Within DFT (LDA), AlGa<sub>5</sub>Te<sub>6</sub> (Cm) is found to have an electron effective mass of 0.13 electron masses.

Na<sub>2</sub>AgF<sub>3</sub> (Immm) was studied in r²SCAN+SOC, where its electron effective mass equals 0.56 electron masses.

Within DFT (LDA), LuSb2O4Cl (P4/mmm) is found to have an electron effective mass of 0.26 electron masses.

Pb2SiS4 (P21/m) was studied in DFT (r2SCAN), where its electron effective mass equals 0.39 electron masses.

Within hybrid DFT (HSE06), LaY<sub>2</sub>LuO<sub>6</sub> (P3m1) (remark: doubtful) is found to have an electron effective mass of 1.37 electron masses.

BaLiN (I4mm) was studied in hybrid DFT (HSE06), where its electron effective mass equals 0.27 electron masses.

Within DFT-PBEsol, SrMg<sub>5</sub>P<sub>4</sub> (P-3m1) is found to have an electron effective mass of 0.47 electron masses.

Within DFT (LDA), TiSiO4 (P2/c) is found to have an electron effective mass of 1.56 electron masses.

Ga<sub>2</sub>B<sub>2</sub>P<sub>3</sub>Sb (R3m) was studied in mTASK, where its electron effective mass equals 0.22 electron masses.

Si<sub>2</sub>TeS<sub>3</sub> (C2) was studied in DFT (LDA), where its electron effective mass equals 0.50 electron masses.

Within LDA+U, K<sub>2</sub>ZrTeO<sub>6</sub> (Fm-3m) is found to have an electron effective mass of 0.42 electron masses.

Within r²SCAN+D3(BJ), KNaCu2TeSe (C2/m) is found to have an electron effective mass of 0.13 electron masses.

Sc<sub>2</sub>As<sub>2</sub>STe<sub>5</sub> (R3m) was studied in BEEF-vdW, where its electron effective mass equals 0.28 electron masses.

MgZn<sub>3</sub>Se<sub>4</sub> (P-4m2) was studied in DFT (r2SCAN), where its electron effective mass equals 0.15 electron masses.

Within DFT (r2SCAN), Al4GaInP6 (P3m1) is found to have an electron effective mass of 0.39 electron masses.

Mg<sub>4</sub>S<sub>2</sub>SeTe (P4mm) was studied in AM05, where its electron effective mass equals 0.29 electron masses.

Within GAM, Pb8SSe3Te4 (R-3m) is found to have an electron effective mass of 0.16 electron masses.

MgTiIrGa (F-43m) was studied in DFT-PBEsol, where its electron effective mass equals 0.89 electron masses.

KBO<sub>2</sub> (C2/m) was studied in DFT-PBEsol, where its electron effective mass equals 0.54 electron masses.

Within DFT-PBEsol, Mg<sub>2</sub>Cd<sub>2</sub>Hg<sub>2</sub>Te<sub>3</sub>S<sub>3</sub> (C2) is found to have an electron effective mass of 0.08 electron masses.

Within DFT-PBEsol, Sr2ZnPBi (P21/m) (remark: doubtful: the gap is so narrow that the bands may be inverted) is found to have an electron effective mass of 0.52 electron masses.

Within DFT (LDA), SrBi<sub>2</sub>S<sub>4</sub> (R-3m) is found to have an electron effective mass of 0.25 electron masses.

Within TASK, GaAl<sub>4</sub>As<sub>5</sub> (I-4m2) (remark: doubtful) is found to have an electron effective mass of 0.30 electron masses.

Within r²SCAN+D3(BJ), As2OSeS (P1) is found to have an electron effective mass of 0.27 electron masses.